| formula | case | functional | ²⁵Mg quadrupolar coupling constant CQ [MHz] | ∫(ρ↑ − ρ↓) dV over the atom's Voronoi cell [electrons] |
|---|---|---|---|---|
| periclase (magnesium monoxide) | Ag-for-Mg substitution (Ag_Mg), charge +2, spin 1/2, about D4h symmetry, nucleus: Mg with 6 O at 2.04 to 2.11 Å, 4.28 Å from the atom with the most spin, mean of 2 alike | PBEsol on HSE06 geometries | 0.20 | 0.009 |